- H₂O(ad) + O(ad) → 2 OH(ad) on (110)-oriented W: harmonic transition-state theory on r2SCAN+rVV10//rev-vdW-DF2 (remark: the same calculation in rev-vdW-DF2 missed its lab check on barriers; a lower minimum lies just before the saddle) log10 of the forward rate constant in s⁻¹ (200 °C, per site at unit coverages) 9.4, log10 of the forward rate constant in s⁻¹ (300 °C, per site at unit coverages) 9.9, log10 of the forward rate constant in s⁻¹ (400 °C, per site at unit coverages) 10.2
- RuH(PF₂)₂(PF₃)* dissociation to Ru(PF₂)₂(PF₃)* + H* at the (0001) surface of ruthenium: harmonic transition-state theory on optB88-vdW//rev-vdW-DF2 (remark: the same calculation in rev-vdW-DF2 missed its lab check on barriers) log10 of the forward rate constant in s⁻¹ (200 °C) 11.1, log10 of the forward rate constant in s⁻¹ (300 °C) 11.4, log10 of the forward rate constant in s⁻¹ (400 °C) 11.7
- SiH₃SiHSiH₃* → SiH₃SiH* + SiH₃* on Ru/Si-terminated RuSi(110) with the CsCl structure: harmonic transition-state theory on r2SCAN+rVV10//rev-vdW-DF2 (remark: the same calculation in rev-vdW-DF2 missed its lab check on barriers; a bond is so stretched that an adsorbate may be little more than its pieces; the surface itself rearranges; only an estimate, as no saddle converged) log10 of the forward rate constant in s⁻¹ (200 °C) 4.9, log10 of the forward rate constant in s⁻¹ (300 °C) 6.2, log10 of the forward rate constant in s⁻¹ (400 °C) 7.1, log10 of the backward rate constant in s⁻¹ (300 °C, per site at unit coverages) 5.8
- MoO₂Cl₂* dissociation to MoOCl₂* + O* on H/Mo(110) with 5.3 H atoms/nm², supercell area of 1.12 nm²: harmonic transition-state theory on r2SCAN+rVV10//rev-vdW-DF2 (remark: the same calculation in rev-vdW-DF2 missed its lab check on clean surfaces' barriers; it may split as it lands; may be too fast, as any rise to the separated fragments isn't counted) log10 of the forward rate constant in s⁻¹ (200 °C) 9.9, log10 of the forward rate constant in s⁻¹ (300 °C) 10.5, log10 of the forward rate constant in s⁻¹ (400 °C) 10.9
- cleavage of chlorine from surface-bound RuCl₂, with RuCl and Cl both staying adsorbed, on RuAl(100) terminated by aluminum: harmonic transition-state theory on rev-vdW-DF2 (remark: this method missed its lab check on barriers) log10 of the forward rate constant in s⁻¹ (200 °C) 9.3, log10 of the forward rate constant in s⁻¹ (300 °C) 9.9, log10 of the forward rate constant in s⁻¹ (400 °C) 10.3, log10 of the backward rate constant in s⁻¹ (300 °C, per site at unit coverages) 4.7
- reaction dmap* → CH3CHCH2N(CH3)CH3* + O* on Al-terminated θ-CuAl2(001), dmap: 1-dimethylamino-2-propoxide: harmonic transition-state theory on RPBE//rev-vdW-DF2 (remark: a structure isn't fully relaxed) log10 of the forward rate constant in s⁻¹ (200 °C) 3.8, log10 of the forward rate constant in s⁻¹ (300 °C) 5.5, log10 of the forward rate constant in s⁻¹ (400 °C) 6.8, log10 of the backward rate constant in s⁻¹ (300 °C, per site at unit coverages) -7.1
- conversion of IrCl(CO)₃* + SiI₃* into Ir(CO)₃* + SiClI₃* on the Si-terminated IrSi(011) slab (bulk cell with b < a < c): harmonic transition-state theory on optB88-vdW//rev-vdW-DF2 (remark: the same calculation in rev-vdW-DF2 missed its lab check on barriers; further bonds break past the saddle) log10 of the forward rate constant in s⁻¹ (200 °C, per site at unit coverages) 1.3, log10 of the forward rate constant in s⁻¹ (300 °C, per site at unit coverages) 3.2, log10 of the forward rate constant in s⁻¹ (400 °C, per site at unit coverages) 4.5, log10 of the backward rate constant in s⁻¹ (300 °C, per site at unit coverages) 13.1
- reaction acac* → CH3C(CH)O* + CH3CO* on Ir(211), acac: acetylacetonate: harmonic transition-state theory on rev-vdW-DF2 (remark: this method missed its lab check on barriers) log10 of the forward rate constant in s⁻¹ (200 °C) 6.5, log10 of the forward rate constant in s⁻¹ (300 °C) 7.7, log10 of the forward rate constant in s⁻¹ (400 °C) 8.5, log10 of the backward rate constant in s⁻¹ (300 °C, per site at unit coverages) 1.4
- the reaction Al(CH3CH(CH3)O)(CH3)* → Al(CH3)* + CH3CH(CH3)O* on Al-terminated Al3Ti(110): harmonic transition-state theory on optB88-vdW//rev-vdW-DF2 (remark: the same calculation in rev-vdW-DF2 missed its lab check on barriers; the saddle has no imaginary mode on a rigid slab) log10 of the forward rate constant in s⁻¹ (200 °C) 6.7, log10 of the forward rate constant in s⁻¹ (300 °C) 7.7, log10 of the forward rate constant in s⁻¹ (400 °C) 8.4, log10 of the backward rate constant in s⁻¹ (300 °C, per site at unit coverages) 10.5
- decomposition of adsorbed Al(CH₃CH(CH₂)CH₃)(acac) to adsorbed Al(acac) and CH₃CH(CH₂)CH₃ fragments on NiAl(110) with Al/Ni termination, acac: acetylacetonate: harmonic transition-state theory on optB88-vdW//rev-vdW-DF2 (remark: the same calculation in rev-vdW-DF2 missed its lab check on barriers) log10 of the forward rate constant in s⁻¹ (200 °C) 2.3, log10 of the forward rate constant in s⁻¹ (300 °C) 4.1, log10 of the forward rate constant in s⁻¹ (400 °C) 5.4, log10 of the backward rate constant in s⁻¹ (300 °C, per site at unit coverages) 10.9
- reaction WO₂Cl₂* + SiI₃* → WO₂Cl* + SiClI₃* on the Si-terminated tetragonal WSi₂(112) surface: harmonic transition-state theory on rev-vdW-DF2 (remark: this method missed its lab check on barriers; only an estimate, as no saddle converged; further bonds break past the saddle) log10 of the forward rate constant in s⁻¹ (200 °C, per site at unit coverages) 0.3, log10 of the forward rate constant in s⁻¹ (300 °C, per site at unit coverages) 2.5, log10 of the forward rate constant in s⁻¹ (400 °C, per site at unit coverages) 4.0
- SiCl* dissociation to Cl* + Si* over Si-terminated Mo₃Si(110): harmonic transition-state theory on optB88-vdW//rev-vdW-DF2 (remark: the same calculation in rev-vdW-DF2 missed its lab check on barriers) log10 of the forward rate constant in s⁻¹ (200 °C) 9.6, log10 of the forward rate constant in s⁻¹ (300 °C) 10.1, log10 of the forward rate constant in s⁻¹ (400 °C) 10.5, log10 of the backward rate constant in s⁻¹ (300 °C, per site at unit coverages) 9.4
- CH₂NH* dissociation into CH₂* and NH* on the Al/Co-terminated CoAl(110) surface: harmonic transition-state theory on optB88-vdW//rev-vdW-DF2 (remark: the same calculation in rev-vdW-DF2 missed its lab check on barriers) log10 of the forward rate constant in s⁻¹ (200 °C) 2.7, log10 of the forward rate constant in s⁻¹ (300 °C) 4.6, log10 of the forward rate constant in s⁻¹ (400 °C) 5.9, log10 of the backward rate constant in s⁻¹ (300 °C, per site at unit coverages) 1.8, log10 of the reaction probability per collision from the gas (300 °C) 0.0
- PFO* dissociation to PO* + F* at the (211) surface of rhodium: harmonic transition-state theory on optB88-vdW//rev-vdW-DF2 (remark: the same calculation in rev-vdW-DF2 missed its lab check on barriers) log10 of the forward rate constant in s⁻¹ (200 °C) 5.4, log10 of the forward rate constant in s⁻¹ (300 °C) 6.7, log10 of the forward rate constant in s⁻¹ (400 °C) 7.6, log10 of the backward rate constant in s⁻¹ (300 °C, per site at unit coverages) 3.7
- decomposition of adsorbed SiI₃N(CH₃)₂ to adsorbed SiI₂N(CH₃)₂ and adsorbed I on silicon-terminated TiSi(210) (indexed with b < c < a): harmonic transition-state theory on RPBE//rev-vdW-DF2 log10 of the forward rate constant in s⁻¹ (200 °C) 11.7, log10 of the forward rate constant in s⁻¹ (300 °C) 11.9, log10 of the forward rate constant in s⁻¹ (400 °C) 12.0, log10 of the backward rate constant in s⁻¹ (300 °C, per site at unit coverages) -0.6, log10 of the reaction probability per collision from the gas (300 °C) -7.8
- the reaction Si3H8* + Cl* → SiH3SiH2SiH2* + HCl* on Ni-terminated δ-Ni2Si(100) (axes b < a < c): harmonic transition-state theory on RPBE//rev-vdW-DF2 (remark: an adsorbate has partly split; only an estimate, as no saddle converged) log10 of the forward rate constant in s⁻¹ (200 °C, per site at unit coverages) -0.3, log10 of the forward rate constant in s⁻¹ (300 °C, per site at unit coverages) 2.1, log10 of the forward rate constant in s⁻¹ (400 °C, per site at unit coverages) 3.8, log10 of the backward rate constant in s⁻¹ (300 °C, per site at unit coverages) 3.8
- the reaction CHCHCH* → CHCHC* + H* on N/Ti-terminated TiN(100): harmonic transition-state theory on rev-vdW-DF2 (remark: this method missed its lab check on barriers) log10 of the forward rate constant in s⁻¹ (200 °C) 1.1, log10 of the forward rate constant in s⁻¹ (300 °C) 3.1, log10 of the forward rate constant in s⁻¹ (400 °C) 4.4, log10 of the backward rate constant in s⁻¹ (300 °C, per site at unit coverages) 8.5
- cleavage of hydrogen from surface-bound CH₃CCHCCH₂, with CH₃CCHCCH and H both staying adsorbed, on NiSi₂(111) terminated by silicon: harmonic transition-state theory on RPBE//rev-vdW-DF2 log10 of the forward rate constant in s⁻¹ (200 °C) 0.1, log10 of the forward rate constant in s⁻¹ (300 °C) 2.4, log10 of the forward rate constant in s⁻¹ (400 °C) 4.1, log10 of the backward rate constant in s⁻¹ (300 °C, per site at unit coverages) 7.1
- the reaction Rh(CH2CHCH2)(CO)2* → Rh(CO)2* + CH2CHCH2* on Al/Rh-terminated RhAl(110): harmonic transition-state theory on r2SCAN+rVV10//rev-vdW-DF2 (remark: the same calculation in rev-vdW-DF2 missed its lab check on barriers) log10 of the forward rate constant in s⁻¹ (200 °C) 8.8, log10 of the forward rate constant in s⁻¹ (300 °C) 9.6, log10 of the forward rate constant in s⁻¹ (400 °C) 10.2, log10 of the backward rate constant in s⁻¹ (300 °C, per site at unit coverages) 6.5, log10 of the reaction probability per collision from the gas (300 °C) 0.0
- reaction Ta(CH3NCH2)(N(CH3)2)* → Ta(N(CH3)2)* + CH3NCH2* on Si-terminated TaSi2(10-12): harmonic transition-state theory on optB88-vdW//rev-vdW-DF2 (remark: the same calculation in rev-vdW-DF2 missed its lab check on barriers; the saddle has no imaginary mode on a rigid slab; the barrier may be too low, as DFT didn't follow the whole path) log10 of the forward rate constant in s⁻¹ (200 °C) 0.1, log10 of the forward rate constant in s⁻¹ (300 °C) 2.4, log10 of the forward rate constant in s⁻¹ (400 °C) 4.0, log10 of the backward rate constant in s⁻¹ (300 °C, per site at unit coverages) 3.1
- surface scission of the Ni–CH₃N(CH₂)CH₂CH₂N(CH₃)CH₃ bond, Ni(CH₃N(CH₂)CH₂CH₂N(CH₃)CH₃)* → Ni* + CH₃N(CH₂)CH₂CH₂N(CH₃)CH₃*, on NiSi(111) with mixed Ni/Si termination: harmonic transition-state theory on rev-vdW-DF2 (remark: this method missed its lab check on barriers; the surface itself rearranges) log10 of the forward rate constant in s⁻¹ (200 °C) 3.6, log10 of the forward rate constant in s⁻¹ (300 °C) 5.1, log10 of the forward rate constant in s⁻¹ (400 °C) 6.3
- CO* dissociation to C* and O* on the Co/Si termination of CoSi₂(110): harmonic transition-state theory on RPBE//rev-vdW-DF2 (remark: a much lower path may exist) log10 of the forward rate constant in s⁻¹ (200 °C) -13.0, log10 of the forward rate constant in s⁻¹ (300 °C) -8.7, log10 of the forward rate constant in s⁻¹ (400 °C) -5.6, log10 of the backward rate constant in s⁻¹ (300 °C, per site at unit coverages) -6.1, log10 of the reaction probability per collision from the gas (300 °C) -12.8
- elementary step SiFI* → SiI* + F* over the silicon-terminated (021) facet of C49-phase TiSi₂ (axis convention a < c < b): harmonic transition-state theory on optB88-vdW//rev-vdW-DF2 (remark: the same calculation in rev-vdW-DF2 missed its lab check on barriers) log10 of the forward rate constant in s⁻¹ (200 °C) 4.3, log10 of the forward rate constant in s⁻¹ (300 °C) 5.8, log10 of the forward rate constant in s⁻¹ (400 °C) 6.9, log10 of the backward rate constant in s⁻¹ (300 °C, per site at unit coverages) 4.3
- the reaction CH3C(CH2)N* → CH3C(CH)N* + H* on Si-terminated hexagonal MoSi2(10-11): harmonic transition-state theory on r2SCAN+rVV10//rev-vdW-DF2 (remark: the same calculation in rev-vdW-DF2 missed its lab check on barriers) log10 of the forward rate constant in s⁻¹ (200 °C) 5.1, log10 of the forward rate constant in s⁻¹ (300 °C) 6.5, log10 of the forward rate constant in s⁻¹ (400 °C) 7.4, log10 of the backward rate constant in s⁻¹ (300 °C, per site at unit coverages) 2.4
- CH₃CHCHC* dissociation to CH₃CCHC* + H* at the (111) surface of nickel: harmonic transition-state theory on r2SCAN+rVV10//rev-vdW-DF2 (remark: the same calculation in rev-vdW-DF2 missed its lab check on barriers) log10 of the forward rate constant in s⁻¹ (200 °C) 9.8, log10 of the forward rate constant in s⁻¹ (300 °C) 10.4, log10 of the forward rate constant in s⁻¹ (400 °C) 10.9, log10 of the backward rate constant in s⁻¹ (300 °C, per site at unit coverages) 8.6
- surface reaction hfac(ads) + N₂H₄(ads) → Hhfac(ads) + NH₂NH(ads) on Cu(111), Hhfac: hexafluoroacetylacetone (enol), hfac: hexafluoroacetylacetonate: harmonic transition-state theory on r2SCAN+rVV10//rev-vdW-DF2 (remark: the same calculation in rev-vdW-DF2 missed its lab check on barriers; a lower minimum lies just before the saddle) log10 of the forward rate constant in s⁻¹ (200 °C, per site at unit coverages) 6.1, log10 of the forward rate constant in s⁻¹ (300 °C, per site at unit coverages) 7.0, log10 of the forward rate constant in s⁻¹ (400 °C, per site at unit coverages) 7.6
- reaction Mo(N(CH3)2)* → Mo(CH3NCH2)* + H* on Mo/N-terminated β-Mo2N(001): harmonic transition-state theory on rev-vdW-DF2 (remark: this method missed its lab check on barriers; the barrier may be too low, as DFT didn't follow the whole path) log10 of the forward rate constant in s⁻¹ (200 °C) 6.2, log10 of the forward rate constant in s⁻¹ (300 °C) 7.6, log10 of the forward rate constant in s⁻¹ (400 °C) 8.6, log10 of the backward rate constant in s⁻¹ (300 °C, per site at unit coverages) 5.2
- conversion of adsorbed Al(C₂H₅)₃ and adsorbed ScCl₃ into adsorbed Al(C₂H₅)₃Cl and adsorbed ScCl₂ on Al/Sc-terminated Al₃Sc(111): harmonic transition-state theory on optB88-vdW//rev-vdW-DF2 (remark: the same calculation in rev-vdW-DF2 missed its lab check on barriers; the saddle is only one stage's, and another may be higher; DFT didn't follow the whole path) log10 of the forward rate constant in s⁻¹ (200 °C, per site at unit coverages) -3.0, log10 of the forward rate constant in s⁻¹ (300 °C, per site at unit coverages) -0.4, log10 of the forward rate constant in s⁻¹ (400 °C, per site at unit coverages) 1.4, log10 of the backward rate constant in s⁻¹ (300 °C, per site at unit coverages) 8.6
- the reaction CH2NH* → CH2* + NH* on Si-terminated MnP-type RhSi(011) (axes b < a < c): harmonic transition-state theory on optB88-vdW//rev-vdW-DF2 (remark: the same calculation in rev-vdW-DF2 missed its lab check on barriers) log10 of the forward rate constant in s⁻¹ (200 °C) -1.2, log10 of the forward rate constant in s⁻¹ (300 °C) 1.5, log10 of the forward rate constant in s⁻¹ (400 °C) 3.3, log10 of the backward rate constant in s⁻¹ (300 °C, per site at unit coverages) 5.9, log10 of the reaction probability per collision from the gas (300 °C) -4.1
- CH₃NHCHCH₂* dissociation to CH₃NHCCH₂* + H* at the (0001) surface of cobalt: harmonic transition-state theory on RPBE//rev-vdW-DF2 log10 of the forward rate constant in s⁻¹ (200 °C) 8.7, log10 of the forward rate constant in s⁻¹ (300 °C) 9.6, log10 of the forward rate constant in s⁻¹ (400 °C) 10.2, log10 of the backward rate constant in s⁻¹ (300 °C, per site at unit coverages) 8.4, log10 of the reaction probability per collision from the gas (300 °C) -8.1
- dissociation of adsorbed SiFCH₃ into adsorbed CH₃ and SiF on the Si-terminated NbSi₂(101̄2) surface: harmonic transition-state theory on r2SCAN+rVV10//rev-vdW-DF2 (remark: the same calculation in rev-vdW-DF2 missed its lab check on barriers) log10 of the forward rate constant in s⁻¹ (200 °C) 2.3, log10 of the forward rate constant in s⁻¹ (300 °C) 4.0, log10 of the forward rate constant in s⁻¹ (400 °C) 5.1, log10 of the backward rate constant in s⁻¹ (300 °C, per site at unit coverages) -0.4
- elementary step TaCl₅(ads) + H(ads) → TaCl₄(ads) + HCl(ads) on the Al-terminated (110) surface of Al₃Ta: harmonic transition-state theory on rev-vdW-DF2 (remark: this method missed its lab check on barriers; only an estimate, as no saddle converged) log10 of the forward rate constant in s⁻¹ (200 °C, per site at unit coverages) 3.8, log10 of the forward rate constant in s⁻¹ (300 °C, per site at unit coverages) 5.3, log10 of the forward rate constant in s⁻¹ (400 °C, per site at unit coverages) 6.3